Simulation summary

According to r2SCAN meta-GGA, Y6Si2AsS3 in C2/m has an average interband ε₂ between 800 and 2500 nm of 6.3.